Simulation summary

[HSE06] calcium carbonate (P-1): computed E_g^dir = 7.04 eV
[HSE06] MnAl7Ru8O32 (P-1) (remark: the magnetic order is undecided): site magnetic moment (max.) = 2.57 Bohr magnetons, saturation magnetisation μ_0M_s = 0.10 T
[LDA] DyCuIn5 (P4/mmm): cell volume per atom = 21.6 Å³/atom
[r2SCAN] NbPd6In (P4/mmm): cell volume per atom = 15.6 Å³/atom